Calculated properties

With r2SCAN+rVV10, we obtain for CuCd16Sn15As24P8 [P1] a bulk modulus of 60 GPa.